| compound | symmetry | functional | remark | magnetic moment [μB/atom] |
|---|---|---|---|---|
| KLa₂Y₂In₂N₃ | R3̄m, rhombohedral | DFT (r2SCAN) | the magnetic order is undecided | 0.10 |
| Lu₂O₂S | P6₃/mmc, hexagonal | DFT (r2SCAN) | - | 0.00 |
| OsSi₂P₄ | P2₁, monoclinic | DFT (r2SCAN) | - | 0.00 |
| Fe₂GeAs | P2₁/c, monoclinic | DFT (r2SCAN) | - | 0.00 |
| BaPb₂F₆ | I4/mmm, tetragonal | hybrid DFT (HSE06) | - | 0.00 |
| matlockite-type NdOCl | - | r²SCAN0 | 4f moments left out | 0.00 |
| YBi₁₅O₂₄ | Pm, monoclinic | DFT (r2SCAN) | - | 0.00 |
| MnNi₈Zn₃N₃ | Pmmm, orthorhombic | DFT (r2SCAN) | - | 0.00 |
| TaW₃B₄ | Pm, monoclinic | DFT (r2SCAN) | - | 0.00 |
| Nb₃Cu₂Pb₂ | I4/mmm, tetragonal | DFT (r2SCAN) | - | 0.00 |
| SnSb | Cmcm, orthorhombic | r²SCAN+rVV10 | - | 0.00 |
| EuAg₃MgIr₃(SO₄)₈ | C2/m, monoclinic | DFT (r2SCAN) | the magnetic order is undecided | 0.15 |
| GeV₂F₁₂ | R3̄, rhombohedral | r²SCAN+U+rVV10 | the magnetic order is undecided | 0.13 |
| Mo6ZnGa5C3 | Cmc21 | DFT (r2SCAN) | - | 0.00 |
| Ti₄Au₂SiC₂ | R3m, rhombohedral | DFT (r2SCAN) | - | 0.00 |
| LuY₂CuO₆ | P1̄, triclinic | DFT (r2SCAN) | - | 0.00 |
| Ba₂Sr₆YbS₉ | P3̄1m, trigonal | r²SCANh | - | 0.00 |
| GeSi₁₁C₁₂ | P31m, trigonal | DFT (r2SCAN) | - | 0.00 |
| HfZr₂Cl₆ | Cm, monoclinic | r²SCAN+rVV10 | - | 0.00 |
| Co₂SbTe₂Se | P2₁/c, monoclinic | DFT (r2SCAN) | - | 0.17 |
| InGaO3 | C2/c | DFT (r2SCAN) | - | 0.00 |
| Mg8Ni15RhO24 | Cmm2 | r²SCAN+U | - | 0.02 |
| CsHf₂₄Sb₂₀Te₈ | P6̄m2, hexagonal | DFT (r2SCAN) | - | 0.00 |
| NiSeO₃ | Pnma, orthorhombic | r²SCAN+rVV10 | - | 0.00 |